Simulation summary

[r²SCAN shifted to the HSE06 gap] Ag10Si3S11 (P-1): refractive index at 589 nm (at 37° from b) = 2.64, refractive index at 589 nm (at 46° from c) = 2.70, refractive index at 589 nm (at 52° from c) = 2.73